Calculations on Hf10NiPd (C2/m) with DFT-PBEsol (remark: doubtful: the cell and its end members may not have kept one structure) yield a mixing energy relative to Hf5Pd and Hf5Ni in the Cmmm structure of 6.911 meV atom⁻¹.